{"formula": "Zr2TlC (zirconium thallium carbide)", "sg": "P63/mmc, No. 194", "xc": "phonons alone in r2SCAN, at 300 K", "electron mean free path λ at 300 K (r2SCAN) [nm]": 14.7}
{"formula": "Cs3Ge2I2Cl5", "sg": "I4/mmm", "xc": "r2SCAN+rVV10", "formation enthalpy [eV/atom]": -1.53}
{"formula": "As2PRbZn4", "sg": "P4/mmm, No. 123", "xc": "r2SCAN", "net spin moment [μB/atom]": 0.00}
{"formula": "CuLa2RbSe3Te", "sg": "Cmcm, No. 63", "case": "element: Cu", "xc": "a learned potential, harmonic, on a structure that the potential relaxed and DFT didn't", "frequency of the softest zone-centre optic mode with a machine-learning interatomic potential (negative when imaginary) [1/cm]": 31, "MLIP highest zone-center phonon frequency without the non-analytical correction [1/cm]": 210, "lowest vibrational wavenumber among modes that double the unit cell (machine-learned force field, negative when imaginary) [1/cm]": 20, "most negative phonon frequency (MLIP, 0 if no imaginary modes) [1/cm]": 0, "highest phonon frequency from a machine-learned interatomic potential [1/cm]": 224, "MLIP-predicted mean phonon wavenumber [1/cm]": 111}